Computed values

formula & system & functional & remark & result \\
\hline
theta-aluminum oxide & Mg-on-Al substitution adjacent to a F-on-O substitution ($\mathrm{Mg_{Al}}$–$\mathrm{F_{O}}$), charge -1, spin 1/2, on the O site with 3 Al at a mean 1.83 Å and the Al site with 6 O at a mean 1.93 Å, about C1 symmetry, nucleus: Al with 6 O at 1.78 to 2.04 Å, 3.23 Å from the atom with the most spin & DD-PBE0 on HSE06 geometries & this charge is never the stable one; the isotropic part lacks core polarization & a$_{iso}$(²⁷Al) 70.7 MHz; ²⁷Al dipolar hyperfine coupling b (A$_{∥}$ = a$_{iso}$ + 2b) 2.76 MHz \\
missing O atom near the interface of an Al$_{2}$SiO$_{5}$ film on GaN(0001) & 2.4 Å into the amorphous Al2SiO5 from interface 1, the Ga face, (0001), of GaN against Al2SiO5, total charge 0, reaction: Si-Si + H2 → Si-H + H-Si & HISS + transition-state theory with a kT/h prefactor & one path at one site in one model; the reactants have a lower arrangement; not checked against measurements & lg(k$_{f}$/s⁻¹), ZPE-corrected, at 125 °C 4.5; lg(k$_{f}$/s⁻¹), ZPE-corrected, at 400 °C 8.2 \\
O vacancy with 2 N replacing 2 neighboring O near the a-SiO$_{2}$/a-InGaZnO$_{4}$ interface (model 2) & d$_{int}$ = 0.5 Å (in a-InGaZnO$_{4}$, from interface #2) & TASK & one site in one model; a metastable level in HSE06; the glass itself may hold the carrier; involves a charge at which two N have bonded as N2 or its anion; a nearby site is lower; a lower state of another sort isn't counted; the defect moves or rebonds away from this site; includes a wider rearrangement of the stack; an unsure charge correction; the same calculation in HSE06 missed its lab check & +4/+3 CTL referenced to the VBM of amorphous InGaZnO$_{4}$ 0.43 eV \\
polar orthorhombic (Pca21) HfO2 with La on 6.25% of the cation sites and compensating vacancies on 1.56% of the O sites & (001) film at +2% biaxial strain, one quasi-random Hf30La2O63 cell, uniform polarization reversal through the tetragonal structure & PBEsol & not checked against measurements; the tetragonal structure is no minimum here, so the path may pass by others & ΔE$_{sw}$ (switching barrier) 52.8 meV per formula unit; relative energy of the reversed state (initial state = 0, dopants not redistributed) 36.0 meV per formula unit; spontaneous polarisation along c, taken as half the switched charge 40.9 μC cm⁻² \\
cubic BN & Zn on the B site, net spin 1 μB at charge 0 and 0 μB at charge -1 & DD-r2SCAN & such values missed their lab check & photoluminescence linewidth at 0 K for recombination of a conduction-band electron with the defect in charge state 0 0.56 eV; emission FWHM at 0 K for hole capture in charge state -1 0.48 eV \\
clean (10$\bar{1}$0) surface of GaN following HBr adsorption to a coverage of 4.1 molecules/nm² & removal of one surface atom as GaBr3(g), surface area of 0.99 nm² per cell & RPBE//r2SCAN+rVV10 & not checked against measurements; an upper bound & energy required for removal at the least strongly held site found, any ligands being taken from the surface 6.48 eV \\
amorphous 1:4:1 indium-gallium-zinc oxide & Ga atom (bonded to 4 O; 3.20 Å from the defect) at an O vacancy holding one H (charge +1; as H on metal; the missing O was bonded to 1 In and 2 Ga; nearest metals Ga at 1.8 Å, Ga at 1.9 Å, In at 2.4 Å, Ga at 3.2 Å and Ga at 3.5 Å) & HSE06 on r2SCAN geometries & such values missed their lab check; a learned potential made the glass & ⁷¹Ga QCC (C_Q) -14.6 MHz \\
Cu substituting for Si at the Σ3 (112)[1$\bar{1}$0] symmetric tilt boundary in fluorite CoSi$_{2}$ & solute swapped for a Si atom 1.4 Å from the plane of the boundary, one per 1.04 nm² of boundary area & r²SCAN & not checked against measurements & E$_{seg}$ relative to a substitutional site in bulk CoSi$_{2}$ (negative if bound) -0.65 eV \\
β-silicon nitride & vacant N site adjacent to a Hf-on-Si substitution ($\mathrm{Va_{N}}$–$\mathrm{Hf_{Si}}$), ground-state structure at each charge state q & r²SCAN & not checked against measurements & relaxation volume in charge state 0 6.6 Å³ \\
gas-phase dissociation ScCl2(OtBu)⁻ → ScCl(OtBu)⁻ + Cl & - & ωB97M-V//ωB97X-D3(BJ) & not checked against measurements & dissociation energy (T = 0 K) 5.47 eV \\
the reaction SiH2I2* → SiHI2* + H* on Mo/Si-terminated tetragonal MoSi2(110) & - & rev-vdW-DF2 & it probably has a faster way to split & d(Si–H) at the transition state for the bond being cleaved 3.36 Å; TS imaginary mode frequency with a frozen slab (absolute value) 499 cm-1; transition-state net Bader charge of the adsorbate -1.02 e; ΔE$_{ZPE}$‡ for the forward reaction -0.02 eV \\
bare TiN(100) surface with no adsorbates & band of the rock of CH3 bonded to Si (the highest in wavenumber of 3 such; 3 modes per cell) at the reacting site after the step SiMe3Cl → SiMe3* + Cl*, in-plane cell area of 1.2 nm² & PBEsol & not checked against measurements; the product may have lower forms & integrated IR absorption intensity per cell, polarised along the surface normal 72 km/mol \\